Computed values

## gas-phase DEA pathway of MoF₅(OH) with MoF₅⁻ as the ionic fragment and OH as the neutral fragment
PBE0-D3(BJ)//ωB97X-D3(BJ) results
remark: not checked against measurements
thermodynamic threshold energy at 0 K: -0.44 eV

## unpassivated clean GaN(101̄0) surface, neutral O atom on N's site, surface supercell of 1.32 nm²
r2SCAN+rVV10 results
remark: the reference has a trapped carrier, so it depends on that one's depth
mean bond distance from O in the top atomic layer to neighbouring host atoms: 1.90 Å
bond length averaged over all bonds from a second-atomic-layer O atom to the host lattice: 2.03 Å
mean length of the O atom's bonds to the host (in the fourth atomic layer): 2.02 Å
mean O-host bond distance (O in the 6th atomic layer): 2.02 Å

## gas-phase dissociative ionization e⁻ + Hf(NH2)2(NMe2)2 → Hf(NH2)2(NMe2) + NMe2⁺ + 2 e⁻
PBE0-D3(BJ)//ωB97X-D3(BJ) results
remark: not checked against measurements; a ground state's spin is unsure; the ion is taken intact, though it has a lower isomer
thermodynamic threshold energy at 0 K: 12.56 eV

## monoclinic hafnium oxide, native O interstitial, lowest formation energy configuration for each q
HSE06 hybrid DFT results
remark: the supercell may bias an open shell's anisotropy; not checked against measurements
lowest principal value of the elastic dipole tensor for q = +1, E_F = E_VBM (positive = expansive): 0.8 eV
intermediate principal value of the elastic dipole tensor (positive = expansive) for charge state +1, Fermi level at the VBM: 11.3 eV
largest principal elastic dipole component, q = +1, Fermi level referenced to and set at the VBM (positive sign for lattice dilation): 13.4 eV

## Ni₅Al₃ in Cmmm, 0.2 atomic percent excess aluminum, in the setting with a shorter than b
PBEsol + transition-state theory with r2SCAN vibrations results
remark: the same calculation in r2SCAN missed its lab check on diffusion in compounds; a lower path may exist
activation energy for net-transport (not tracer) diffusion of Al along the b axis at 300 °C: 3.04 eV
log10 D_Al (cm²/s) at 100 °C, ∥ b, net transport, not tracer: -44.1
log10 D_Al (cm²/s) at 300 °C, ∥ b, net transport, not tracer: -29.8
log10 D_Al (cm²/s) at 400 °C, ∥ b, net transport, not tracer: -25.8

## gas-phase ion-pair formation e⁻ + ScMe → Sc⁺ + CH3⁻ + e⁻
ωB97M-V//ωB97X-D3(BJ) results
remark: not checked against measurements; spin-contaminated
thermodynamic threshold energy at 0 K: 8.68 eV

## the gas-phase dissociation AlOF2⁻ → AlF2⁻ + O
ωB97M-V//ωB97X-D3(BJ) results
remark: not checked against measurements
ΔE of dissociation at 0 K: 5.91 eV

## N vacancy in a TiN(001)/amorphous Ta₂O₅/TiN(001) stack, electrode termination layer at interface 1, bonded to 1 Ta and 5 Ti atoms, sheet density 8.6×10¹³/cm²
LAK results
remark: one site in one model; not checked against measurements
E_f at the electrode's E_F (N₂ molecule reference): 3.34 eV

## Cl⁻ attack on a MoO₂(OH)-OMoO₂OH cluster representing MoO₃ with Mo–O bond rupture in aqueous medium, 3 extra explicit H2O, [etchant] = 1 M, incoming ligand coordinates to the metal first
ωB97M-V/C-PCM//B3LYP-D4 results
remark: this method missed its lab check; the metal has fewer neighbors than in many solids, so may react far more easily than its film; the metal may hold too few waters; ωB97M-V's barriers on metals are below measured ones; forms with a further bridge, which can be much lower, were left out
Gibbs free energy barrier at 25 °C (largest rise from the reactants or any preceding minimum): 32.7 kJ mol⁻¹
common logarithm of the transition-state theory (TST) rate per bond per second in 1 molar etchant at 25 °C: 7.1

## monoclinic zirconia in P2₁/c, complex formed by O-site N and a H interstitial, charge -1, spin 1/2, on the O site with 3 Zr at a mean 2.09 Å, about C1 symmetry, nucleus: Zr with 6 O at 2.13 to 2.28 Å, 1 N at 2.17 Å and 1 H at 2.41 Å, with the most spin
r2SCAN on HSE06 geometries results
remark: hardly checked against measurements for such a metal; this charge is never the stable one; much of the isotropic part may be the PAW potential's error; the isotropic part is numerically unsure by about 3 MHz; the orbital term is left out, and may be large; the isotropic part lacks core polarization; in a test radical the isotropic part was over 25% off the all-electron value
isotropic hyperfine parameter a for zirconium-91: 40.5 MHz

## clean W(110) surface, reaction HfCl4 → HfCl3* + Cl*, 1.13 nm² supercell, gas pressure 10 Pa
transition-state theory on r2SCAN+rVV10 results
remark: this method missed its lab check on sticking probabilities; other bonds change too; the product can fall back, so it assumes a further step that takes 1 s
log10(net TOF / s⁻¹) at 150 °C, without competing reactions: -0.8
log10(net TOF / s⁻¹) at 250 °C, without competing reactions: -0.7
log10(net TOF / s⁻¹) at 350 °C, without competing reactions: -0.6
log10(net TOF / s⁻¹) at 450 °C, without competing reactions: -0.6

## addition reaction RuO₄ + NH₃ → RuO₂(NH₂O)(OH) in the gas phase
transition-state theory with Eckart tunneling on r2SCAN-D4//ωB97X-D3(BJ) results
remark: not checked against measurements; part of the path wasn't followed, so the barrier may be higher; may be far slower at low pressure
log10(k_∞/cm³ molecule⁻¹ s⁻¹) at 100 °C: -24.6
log10(k_∞/cm³ molecule⁻¹ s⁻¹) at 200 °C: -22.1
log10(k_∞/cm³ molecule⁻¹ s⁻¹) at 300 °C: -20.4
log10(k_∞/cm³ molecule⁻¹ s⁻¹) at 400 °C: -19.2

## bare NiSi (010) substrate (Pnma axes, b < a, c), C atom (bonded to 3 H and C) of intact adsorbed EtSH, surface coverage 0.89 nm⁻²
RPBE ΔSCF on r2SCAN+rVV10 geometries results
remark: its lab check passed, but had no case like this; the thin slab distorts; the surface is metastable, as it has a lower form; at best metastable, as a reacted form is lower; the hole is probably overscreened in this small cell
C 1s XPS peak position on a Fermi-referenced binding-energy scale calibrated with one measured line: 285.18 eV

## HfF₄ on Si(100)-(2×1) with each dimer atom capped by a single Cl, molecularly adsorbed at 0.85 per nm²
RPBE-D3//r2SCAN+rVV10 results
remark: not checked against measurements; at best metastable, as a reacted form is lower in r2SCAN+rVV10
E_ad (negative values indicate attraction to the surface): -0.09 eV

## glassy InGaZnO₄, O atom (neighbours Ga at 1.81 Å (which has 4 O), In at 2.06 Å (4 O), In at 2.15 Å (6 O); 3.75 Å from the defect) at interstitial H (charge -1; as H on metal; nearest metals In at 1.9 Å, In at 2.2 Å, Ga at 2.6 Å, Ga at 2.6 Å and Zn at 2.8 Å)
HSE06 on r2SCAN geometries results
remark: such values missed their lab check; a learned potential made the glass; usually not the lowest form at this charge
C_Q (e²qQ/h) of ¹⁷O: 4.47 MHz
electric-field-gradient (EFG) asymmetry η: 0.38

## surface reaction Al(CH₃CH(CH₂)CH₃)Cl₂(ads) → Al(CH₃CH(CH₂)CH₃)Cl(ads) + Cl(ads) on Al₃Sc(111) with Al/Sc termination
harmonic transition-state theory on optB88-vdW//rev-vdW-DF2 results
remark: the same calculation in rev-vdW-DF2 missed its lab check on barriers
log₁₀ of the forward rate constant k_f (s⁻¹) at 200 °C: 12.0
log₁₀ of the forward rate constant k_f (s⁻¹) at 300 °C: 12.1
log₁₀ of the forward rate constant k_f (s⁻¹) at 400 °C: 12.1
log10 of the reverse rate constant in s⁻¹ at 300 °C, per site at unit coverages: 10.4
log₁₀ of the surface reaction probability per collision from the gas phase at 300 °C: 0.0

## solid Y(diglyme)(hfac)3, molecular crystal, space group Pna21, 4 formula units per primitive cell, hypothetical packing copied from the Tb analogue
r2SCAN-D4//rev-vdW-DF2 results
remark: the same calculation in rev-vdW-DF2 missed its lab check on differences between like compounds
magnitude of the static lattice energy (vibrations neglected): 141.5 kJ mol⁻¹
sublimation enthalpy at 298 K, estimated as the static lattice energy magnitude minus 2RT: 136.5 kJ mol⁻¹
D4 vdW part of the vibrationless sublimation energy: 80.9 kJ mol⁻¹

## Ge (germanium), substitutional Bi impurity, charge state +1
r2SCAN meta-GGA results
distance of the bismuth atom from its nominal lattice position: 0.00 Å

## (0001) surface of fluorinated α-Al₂O₃, 10.2 F atoms/nm², reaction Al(Me2amd)2* + F* → Al vacancy + AlF(Me2amd)2(g) (Me2amd = N,N'-dimethylacetamidinate) at a top Al atom (originally bonded to 3 F and 3 O), on a reconstructed surface, cell area 1.37 nm²
rev-vdW-DF2//r2SCAN+rVV10 results
remark: not checked against measurements; the starting site has a lower form; the surface has many rebuilt forms, and lower ones may exist
desorption energy (E_des) of the etch product: 5.53 eV

## single gas-phase pair of neutral Ne and Ba atoms, lowest unrestricted SCF solution located
scalar-relativistic r2SCAN results
N↑ − N↓ at 2 Å separation: 0.00
N↑ − N↓ at 2.2 Å separation: 0.00
N↑ − N↓ at 2.4 Å separation: 0.00
N↑ − N↓ at 2.6 Å separation: 0.00
N↑ − N↓ at 2.8 Å separation: 0.00
N↑ − N↓ at 3 Å separation: 0.00

## LiNi₂Si in Fm3̄m
HSE06 hybrid DFT results
remark: not checked against measurements; this method has a lower state, which isn't used
ρ₀λ product (constant mean free path approximation): 6.34 ×10⁻¹⁶ Ω m²

## the gas-phase dissociative electron attachment e⁻ + Mo(NtBu)(NH2) → Mo(NtBu)⁻ + NH2
r2SCAN-D4//ωB97X-D3(BJ) results
remark: not checked against measurements
thermodynamic threshold energy at 0 K: 3.28 eV

## initially clean Ni(111) after adsorption of 4.8 S atoms per nm², reaction 1/2 S2(g) → S(surface), cell area 0.62 nm²
rev-vdW-DF2//r2SCAN+rVV10 results
remark: r2SCAN+rVV10 missed its lab check; its electronic state is in doubt
mean energy change of the reaction on going from zero to this coverage: -2.79 eV
average ΔE of reaction over the coverage range from 1.6 per nm² to the present coverage: -2.79 eV

## β-YAl3 in R-3m, r2SCAN structure
r2SCAN with spin–orbit coupling results
(ρ₀λ)_a, constant mean free path: 19.8 ×10⁻¹⁶ Ω m²
resistivity–mean free path product for transport along c, constant-λ approximation: 17.9 ×10⁻¹⁶ Ω m²
ρ·λ (constant-MFP model, with ρ taken as 3/Tr σ): 19.1 ×10⁻¹⁶ Ω m²